Computed values

crystal  symmetry  case  method  remark  ¹⁴N Fermi contact hyperfine constant [MHz]  ¹⁴N anisotropic hyperfine constant b (A∥ = a + 2b) [MHz]  quadrupolar coupling constant CQ for nitrogen-14 [MHz]  integrated spin magnetization in the atom's Voronoi volume [electrons]
beta-Si3N4  #176  O–vacancy defect pair (ON–VN), charge +1, spin 1/2, on the N site with 3 Si at a mean 1.73 Å and the N site with 3 Si at a mean 1.74 Å, about Cs symmetry, nucleus: N with 3 Si at 1.71 to 1.73 Å, 2.79 Å from the atom with the most spin  PBEsol on HSE06 geometries  this charge is never the stable one  23.7  6.41  -1.54  0.124